Calculated properties

trigonal Pb₂SnS₂Te (P3m1) was studied in r²SCAN, where its me* equals 0.15 m_0.

orthorhombic Li₃NbS₂Se₂ (Cmm2) was studied in vdW-DF-C09, where its me* equals 1.68 m_0.

rhombohedral Li₂TeI₆ (R3̄) was studied in rVV10 (remark: doubtful), where its me* equals 0.89 m_0.

Within rVV10, cubic neon (Im3̄m) (+2% equibiaxial strain in (001)) is found to have a me* of 0.75 m_0. Experimentally, unstrained Ne (solid, Fm-3m) has an electron mass of 0.5 m_e (from Wannier series of Xe impurity, impurity exciton spectra).